{"compound": "NiAuBi3", "space_group": "C2/m, no. 12", "method": "DFT (r2SCAN)", "spectral width of the hyperbolic regime [eV]": 0.00, "⟨ε_2^inter⟩ (800–2500 nm)": 44}
{"compound": "AgAu2Sn4", "space_group": "C2/m, no. 12", "method": "DFT (r2SCAN)", "spectral width of the hyperbolic regime [eV]": 0.00, "⟨ε_2^inter⟩ (800–2500 nm)": 60}
{"compound": "CaSc4Ag5", "space_group": "P4/mmm, no. 123", "method": "DFT (r2SCAN)", "spectral width of the hyperbolic regime [eV]": 0.00, "⟨ε_2^inter⟩ (800–2500 nm)": 19}
{"compound": "Ba3In11", "space_group": "Immm, no. 71", "method": "DFT (r2SCAN)", "spectral width of the hyperbolic regime [eV]": 0.00, "⟨ε_2^inter⟩ (800–2500 nm)": 44}
{"compound": "RuRh4Pd", "space_group": "P4/mmm, no. 123", "method": "DFT (r2SCAN)", "spectral width of the hyperbolic regime [eV]": 0.00, "⟨ε_2^inter⟩ (800–2500 nm)": 90}
{"compound": "La2Ni3Zn5", "space_group": "P-4m2, no. 115", "method": "DFT (r2SCAN)", "spectral width of the hyperbolic regime [eV]": 0.00, "⟨ε_2^inter⟩ (800–2500 nm)": 46}
{"compound": "Pd3Pb2As", "space_group": "Cmc21, no. 36", "method": "DFT (r2SCAN)", "spectral width of the hyperbolic regime [eV]": 0.00, "⟨ε_2^inter⟩ (800–2500 nm)": 56}
{"compound": "Ca2IrPd3As4", "space_group": "P-4m2, no. 115", "method": "DFT (r2SCAN)", "spectral width of the hyperbolic regime [eV]": 0.00, "⟨ε_2^inter⟩ (800–2500 nm)": 37}
{"compound": "IrPd5", "space_group": "P-6m2, no. 187", "method": "DFT (r2SCAN)", "spectral width of the hyperbolic regime [eV]": 0.00, "⟨ε_2^inter⟩ (800–2500 nm)": 57}
{"compound": "Ni4BP", "space_group": "P4/mmm", "method": "DFT (r2SCAN)", "spectral width of the hyperbolic regime [eV]": 0.00, "⟨ε_2^inter⟩ (800–2500 nm)": 30}
{"compound": "Ca3Au4Al4", "space_group": "Immm, no. 71", "method": "DFT (r2SCAN)", "spectral width of the hyperbolic regime [eV]": 0.00, "⟨ε_2^inter⟩ (800–2500 nm)": 36}
{"compound": "Pt5InBi", "space_group": "P4/mmm, no. 123", "method": "DFT (r2SCAN)", "spectral width of the hyperbolic regime [eV]": 0.00, "⟨ε_2^inter⟩ (800–2500 nm)": 59}
{"compound": "Ca5ScIn6", "space_group": "Immm, no. 71", "method": "DFT (r2SCAN)", "spectral width of the hyperbolic regime [eV]": 0.00, "⟨ε_2^inter⟩ (800–2500 nm)": 32}
{"compound": "CaCuSn", "space_group": "P-6m2, no. 187", "method": "DFT (r2SCAN)", "spectral width of the hyperbolic regime [eV]": 0.75, "⟨ε_2^inter⟩ (800–2500 nm)": 5.6}
{"compound": "Ca4Ag2Zn", "space_group": "R-3m, no. 166", "method": "DFT (r2SCAN)", "spectral width of the hyperbolic regime [eV]": 0.00, "⟨ε_2^inter⟩ (800–2500 nm)": 40}
{"compound": "Ni5B3", "space_group": "I4/mcm, no. 140", "method": "DFT (r2SCAN)", "spectral width of the hyperbolic regime [eV]": 0.00, "⟨ε_2^inter⟩ (800–2500 nm)": 48}
{"compound": "Zr5NbRh4", "space_group": "P4/mmm, no. 123", "method": "DFT (r2SCAN)", "spectral width of the hyperbolic regime [eV]": 0.00, "⟨ε_2^inter⟩ (800–2500 nm)": 47}
{"compound": "Mg5Au4Al", "space_group": "P4/mmm, no. 123", "method": "DFT (r2SCAN)", "spectral width of the hyperbolic regime [eV]": 0.00, "⟨ε_2^inter⟩ (800–2500 nm)": 47}
{"compound": "Ca2Rh5InAs2", "space_group": "P4/mbm, no. 127", "method": "DFT (r2SCAN)", "spectral width of the hyperbolic regime [eV]": 0.00, "⟨ε_2^inter⟩ (800–2500 nm)": 29}
{"compound": "orthorhombic copper(II) telluride", "method": "r2SCAN+rVV10", "spectral width of the hyperbolic regime [eV]": 1.37, "⟨ε_2^inter⟩ (800–2500 nm)": 10}
{"compound": "CaLaMg2Ag4", "space_group": "R-3m, no. 166", "method": "DFT (r2SCAN)", "spectral width of the hyperbolic regime [eV]": 0.00, "⟨ε_2^inter⟩ (800–2500 nm)": 42}
{"compound": "Ba4PAt3", "space_group": "Cmmm", "method": "r2SCAN+rVV10", "spectral width of the hyperbolic regime [eV]": 0.00, "⟨ε_2^inter⟩ (800–2500 nm)": 6.9}
{"compound": "Au4Sb2Te3", "space_group": "C2/m, no. 12", "method": "r2SCAN+rVV10", "spectral width of the hyperbolic regime [eV]": 0.00, "⟨ε_2^inter⟩ (800–2500 nm)": 86}
{"compound": "YZnSi", "space_group": "P-6m2, no. 187", "method": "DFT (r2SCAN)", "spectral width of the hyperbolic regime [eV]": 0.00, "⟨ε_2^inter⟩ (800–2500 nm)": 7.4}
{"compound": "Mg6Pd2Ag", "space_group": "P-3m1", "method": "DFT (r2SCAN)", "spectral width of the hyperbolic regime [eV]": 0.00, "⟨ε_2^inter⟩ (800–2500 nm)": 15}
{"compound": "Pd2PtGa8", "space_group": "C2/m, no. 12", "method": "DFT (r2SCAN)", "spectral width of the hyperbolic regime [eV]": 0.00, "⟨ε_2^inter⟩ (800–2500 nm)": 57}
{"compound": "Ca2Cu5Zn4", "space_group": "Fmmm, no. 69", "method": "DFT (r2SCAN)", "spectral width of the hyperbolic regime [eV]": 0.00, "⟨ε_2^inter⟩ (800–2500 nm)": 44}
{"compound": "Zr3Mn2Ga", "space_group": "P4/mmm, no. 123", "method": "DFT (r2SCAN)", "spectral width of the hyperbolic regime [eV]": 0.00, "⟨ε_2^inter⟩ (800–2500 nm)": 42}
{"compound": "Ta4Nb3W2", "space_group": "C2/m, no. 12", "method": "DFT (r2SCAN)", "spectral width of the hyperbolic regime [eV]": 0.00, "⟨ε_2^inter⟩ (800–2500 nm)": 21}
{"compound": "Ba2Au3In4Bi", "space_group": "P-4m2", "method": "DFT (r2SCAN)", "spectral width of the hyperbolic regime [eV]": 0.00, "⟨ε_2^inter⟩ (800–2500 nm)": 45}
{"compound": "V7Au", "space_group": "I4/mmm, no. 139", "method": "DFT (r2SCAN)", "spectral width of the hyperbolic regime [eV]": 0.00, "⟨ε_2^inter⟩ (800–2500 nm)": 71}
{"compound": "Y2RuGe", "space_group": "P21/m, no. 11", "method": "DFT (r2SCAN)", "spectral width of the hyperbolic regime [eV]": 0.00, "⟨ε_2^inter⟩ (800–2500 nm)": 39}